First-principles data

| Crystal | Space group | Functional | Result |
|---|---|---|---|
| Na3PaTi2S6 | C2/m | DFT-r2SCAN | mean Bader charge (Na) 0.86 e; mean Bader charge (Pa) 2.23 e; mean Bader charge (Ti) 1.58 e; mean Bader charge (S) -1.33 e |
| Cu2ZnZr3 | #65 | DFT-r2SCAN | mean Bader charge (Zr) 1.21 e; mean Bader charge (Cu) -1.29 e; mean Bader charge (Zn) -1.06 e |